In the lab, Fe3Si (Fm-3m) shows a density of 7.25 g/cm³ (D0_3, from lattice parameters). According to DFT (r2SCAN), Fe3Si (space group Fm-3m) has a volumetric mass density of 7.31 g/cm³, an E_coh of 4.87 eV atom⁻¹ and a N(E_F) of 0.69 per eV per atom.
According to r2SCAN+U, beta′-MoO3 (space group P21/c) has a net spin moment of 0.0 μB per atom.
At the DFT (r2SCAN) level, intermetallic Co₄Ni₃ (space group #139) shows a volumetric mass density of 9.16 g/cm³, a decomposition energy ΔE_d (compound minus competing phases) of 27 meV atom⁻¹, an E_coh of 4.69 eV atom⁻¹ and a N(E_F) of 0.82 per eV per atom.
At the AFQMC on cohesion (with the RPA's size correction) level, cesium hexachlorogermanate (space group #225) shows an AFQMC atomization energy per atom of 3.22 eV atom⁻¹ and a ratio of the correlation contribution to the total cohesive energy of 36.3 %.
According to DFT (r2SCAN), Fe3GeSi2 (space group P6/mmm) has an enthalpy of formation of -0.1 eV atom⁻¹.
According to DFT (r2SCAN), K2Na4Be2O5 (space group P42/mnm) has a K_0 of 60 GPa.
According to DFT (r2SCAN), nickel oxide (Ni₆O₇) (space group #2) (remark: the magnetic order is undecided) has a net spin moment of 0.0 μB per atom.
At the DFT-PBEsol level, the (123) surface of Y3Ni3Ga8 (space group Immm) (no spin) shows a vacuum work function of 4.1 eV.
According to DFT (r2SCAN), the (011̄8) facet of hafnium niobium carbide (Hf₃NbC₄) (space group #166) has a specific surface energy of 1.7 J/m2.
According to DFT (r2SCAN), Sr2OsH6 (space group Fm-3m) has an enthalpy of formation of -0.7 eV atom⁻¹.
According to AFQMC on cohesion (against r2SCAN), ilmenite-type zinc metastannate (space group #148) has a ΔE_coh (AFQMC − DFT) of 0.02 eV atom⁻¹.
At the r2SCAN+rVV10 level, In₄Ge₃O₁₂ (space group #2) shows an enthalpy of formation of -1.8 eV atom⁻¹.